{"formula": "antipolar o-HfO2 (100) film (Pbca, freestanding, 6 cation layers thick)", "case": "Miller indices referred to a 10.0 × 5.2 × 5.0 Å cell, 2 HF adsorbed per 26 Å² surface cell on each side", "xc": "r2SCAN+rVV10", "remark": "not checked against measurements", "interlayer relaxation between cation layers 1 and 2 relative to the bulk (numbered from the surface, averaged over both faces) [%]": 0.0, "interlayer relaxation between cation layers 2 and 3 relative to the bulk (numbered from the surface, averaged over both faces) [%]": 0.0, "interlayer relaxation between cation layers 3 and 4 relative to the bulk (numbered from the surface, averaged over both faces) [%]": 0.1}